{"formula": "ReMoSe4", "sg": "Cmmm, orthorhombic", "xc": "PET-OMat-S (machine-learned potential)", "remark": "doubtful: it relaxed to a cell whose proportions differ from the given one's by over 8%", "formation energy from the elements [eV per atom]": -0.1}
{"formula": "FeGa4", "sg": "P4/mmm, tetragonal", "xc": "PBEsol", "formation energy from the elements [eV per atom]": 0.0}